{"formula": "loss of the cyclic C(CH2CH2)CHCHCHCH ligand from adsorbed Ru(cyclo-C(CH2CH2)CHCHCHCH) to the Ru(10-11) surface, leaving Ru*", "xc": "rev-vdW-DF2", "remark": "this method missed its lab check; DFT didn't follow the whole path", "barrier height from the adsorbed reactant to the transition state [eV]": 1.40}
{"formula": "reaction IrO(MeCp)* → IrO* + (MeCp)* on Ir(111)", "xc": "optB88-vdW//rev-vdW-DF2", "remark": "the same calculation in rev-vdW-DF2 missed its lab check; the path may rise further; only an estimate, as no saddle converged", "barrier height from the adsorbed reactant to the transition state [eV]": 0.94}